Computed values

transition-state theory on HSE06-D3(BJ)//r²SCAN+rVV10 predicts that the reaction O-SiMe2(OMe)* + H2O → O-SiMe2(OH)* + MeOH (co-reactant's ligand exchange; following O-H* + SiMe2(OMe)2 → O-SiMe2(OMe)* + MeOH; the grafted Si is bonded to one O of the surface) on α-cristobalite SiO2(101) surface with 4.9 single silanol groups/nm² (1.63 nm² cell) (remark: r2SCAN+rVV10 missed its lab check on barriers; a higher saddle may lie on the way) has a log10 of the reaction rate per free site (s⁻¹) from the gas phase at 1 Torr and 100 °C of -7.5, a log10 of the reaction rate per free site (s⁻¹) from the gas phase at 1 Torr and 200 °C of -5.7, a log10 of the reaction rate per free site (s⁻¹) from the gas phase at 1 Torr and 300 °C of -4.5, a log10 of the reaction rate per free site (s⁻¹) from the gas phase at 1 Torr and 400 °C of -3.7, a log_10 k(100 °C) for barrier crossing by the adsorbed reactant (k in s⁻¹) of -6.3 and a log_10 k(200 °C) for barrier crossing by the adsorbed reactant (k in s⁻¹) of -2.5. transition-state theory on RPBE//r²SCAN+rVV10 gives the reaction Ge-H* + TiCl4 → Ge-TiCl3* + HCl (ligand exchange on a hydrogen-ended surface) on H-terminated Ge(111) with one H per top-layer Ge atom (1.25 nm² cell) (remark: not checked against measurements) a log10 of the reaction rate per free site in s⁻¹ from the gas at 1 Torr and 100 °C of -28.6, a log10 of the reaction rate per free site in s⁻¹ from the gas at 1 Torr and 200 °C of -22.2, a log10 of the reaction rate per free site in s⁻¹ from the gas at 1 Torr and 300 °C of -18.0 and a log10 of the reaction rate per free site in s⁻¹ from the gas at 1 Torr and 400 °C of -15.0. transition-state theory on RPBE//r²SCAN+rVV10 gives the reaction GeH3SiH3(g) + H* → GeH3* + SiH4(g) (exchange with a surface group; the molecule's Ge atom gives one of its own H atoms to the leaving group, and takes the surface's) at a surface Ge atom next to Si on (2×1) phase of H-capped Si(001) (2.36 nm² cell) (remark: not checked against measurements) a log10 of the reaction rate per free site (s⁻¹) from the gas phase at 1 Torr and 400 °C of -11.2, a log10 of the reaction rate per free site (s⁻¹) from the gas phase at 1 Torr and 600 °C of -7.9, a log10 of the reaction rate per free site (s⁻¹) from the gas phase at 1 Torr and 800 °C of -5.8 and a log10 of the reaction rate per free site (s⁻¹) from the gas phase at 1 Torr and 1000 °C of -4.3. transition-state theory on HSE06-D3(BJ)//r²SCAN+rVV10 predicts that the reaction WF6 → WF5* + F* (dissociative adsorption) on bare GaAs(110) surface (1.35 nm² cell) (remark: r2SCAN+rVV10 missed its lab check on barriers) has a log10 of the reaction rate per free site in s⁻¹ from the gas at 1 Torr and 100 °C of 0.9, a log10 of the reaction rate per free site in s⁻¹ from the gas at 1 Torr and 200 °C of 0.9, a log10 of the reaction rate per free site in s⁻¹ from the gas at 1 Torr and 300 °C of 0.9, a log10 of the reaction rate per free site in s⁻¹ from the gas at 1 Torr and 400 °C of 1.0, a base-10 logarithm of the rate constant (s⁻¹) at 100 °C, with the adsorbed state as the initial state of 5.6 and a base-10 logarithm of the rate constant (s⁻¹) at 200 °C, with the adsorbed state as the initial state of 7.1. transition-state theory on RPBE//r²SCAN+rVV10 gives the reaction NH2(g) + H* → NH3(g) (abstraction by a radical) at a surface C atom on C(110):H diamond (1.07 nm² cell) (remark: r2SCAN+rVV10 missed its lab check on barriers) a log10 of the reaction rate per free site in s⁻¹ from the gas at 1 Torr and 700 °C of 2.7, a log10 of the reaction rate per free site in s⁻¹ from the gas at 1 Torr and 900 °C of 3.0 and a log10 of the reaction rate per free site in s⁻¹ from the gas at 1 Torr and 1100 °C of 3.2. transition-state theory on rev-vdW-DF2//r²SCAN+rVV10 predicts that the etch step (*N)2(*NH)SiCl + H2O(g) → (*N)2(*NH)Si(OH) + HCl(g) (H2O replacing Cl) on β-Si3N4(0001) with 6.0 NH2 and 6.0 NH per nm² (1.50 nm² cell) (remark: r2SCAN+rVV10 missed its lab check on barriers; the saddle may be that of another motion) has a log10 of the reaction rate per free site in s⁻¹ from the gas phase at 1 Torr and 25 °C of -16.2, a log10 of the reaction rate per free site in s⁻¹ from the gas phase at 1 Torr and 250 °C of -7.7, a log10 of the reaction rate per free site in s⁻¹ from the gas phase at 1 Torr and 600 °C of -3.0, a log10 of the forward rate constant (s⁻¹) at 25 °C, starting from the adsorbed reactant of -12.4, a log10 of the forward rate constant (s⁻¹) at 250 °C, starting from the adsorbed reactant of -1.4 and a log10 of the forward rate constant (s⁻¹) at 600 °C, starting from the adsorbed reactant of 4.4. transition-state theory on RPBE//r²SCAN+rVV10 gives the etch step CF3I(g) → CF3 (on 1 Si) + I (on 1 Si) (CF3I breaking its C-I bond) on Si(111)-(2×2) adatom and rest-atom structure, clean (1.54 nm² cell) (remark: not checked against measurements) a log10 of the reaction rate per free site (s⁻¹) from the gas at 1 Torr and 25 °C of -3.3, a log10 of the reaction rate per free site (s⁻¹) from the gas at 1 Torr and 250 °C of -1.1, a log10 of the reaction rate per free site (s⁻¹) from the gas at 1 Torr and 600 °C of 0.3, a base-10 logarithm of the forward rate constant in s⁻¹ at 25 °C, with the adsorbed state as the initial state of 5.6 and a base-10 logarithm of the forward rate constant in s⁻¹ at 250 °C, with the adsorbed state as the initial state of 8.7.